{"formula": "RbScGeBr₂Cl₄", "sg": "C2, No. 5", "xc": "vdW-DF-cx", "volume [Å³/atom]": 31.6}